Crystal & Symmetry & Case & Theory & Remark & Result \\
\hline
MgZrIrIn & F-43m & - & hybrid DFT (HSE06) & - & bulk modulus B$_{0}$ 144 GPa \\
MgAl$_{2}$Se$_{4}$ & I$\bar{4}$2m, no. 121 & - & PET-OMAD-S (machine-learned potential) & without LO-TO splitting & highest phonon wavenumber at q = 0 (without LO–TO splitting) 406 1/cm \\
Ga$_{3}$ScO$_{6}$ & R$\bar{3}$, no. 148 & - & evGW0@r2SCAN & - & computed energy gap 4.73 eV \\
AgIn3As2Te2 & P-4m2 & - & LAK & - & computed direct gap E$_{g}$,dir 0.303 eV \\
Nb$_{2}$CuRh & C2/m, no. 12 & - & PET-OMat-S (machine-learned potential) & - & aggregate shear-wave velocity V$_{S}$ 2.267 km s⁻¹; Debye temperature from elastic constants 305.6 K \\
Pb$_{3}$CdSn$_{2}$S$_{6}$ & C2/m, no. 12 & - & hybrid DFT (HSE06) & - & computed energy gap 0.69 eV \\
PbZn4SeTe4 & R3m & on the lattice of CdZn4SeTe4 & hybrid DFT (HSE06) & - & computed energy gap 1.32 eV \\
LiScBr4 & P2/m & - & DFT (LDA) & - & atomic volume 24.8 Å3/atom \\
ordered Cd$_{0.5}$Zn$_{0.5}$S$_{0.75}$Se$_{0.25}$ & P3m1, no. 156 & - & DFT (r2SCAN) & - & atomic volume 23.2 Å3/atom \\
Fr2AgGaF6 & Fm-3m & - & DFT (PBEsol) & - & formation enthalpy -2.38 eV atom⁻¹ \\
Pt5Sn & P-1 & - & WC & - & density of electronic states g(E) within roughly 0.4 eV on either side of the Fermi level 0.807 states/eV per atom \\
Sc$_{3}$AlO$_{6}$ & R$\bar{3}$, no. 148 & - & hybrid DFT (HSE06) & - & computed energy gap 6.29 eV \\
NbIrCo & P6$_{3}$/mmc, no. 194 & under uniaxial strain of +2.4% in the [11$\bar{2}$0] direction & hybrid DFT (HSE06) & without LO-TO splitting & highest phonon wavenumber at q = 0 (without LO–TO splitting) 242 1/cm \\
CaGa$_{3}$Al$_{4}$ & P4/mmm, no. 123 & - & PET-OMat-S (machine-learned potential) & - & softest optical mode frequency at q = 0 (negative if unstable) 49.07 1/cm \\
RbLiSnCl$_{6}$ & P312, no. 149 & +1.6% isotropic strain within the (0001) plane & DFT (r2SCAN) & - & strain energy E$_{s}$ 1.331 meV atom⁻¹; half-trace of the in-plane stress tensor (compression negative) 0.429 GPa \\
ordered MgS$_{0.25}$Te$_{0.5}$Se$_{0.25}$ & Pm, no. 6 & - & SevenNet-l3i5 (machine-learned potential) & - & bulk modulus B$_{0}$ 39 GPa \\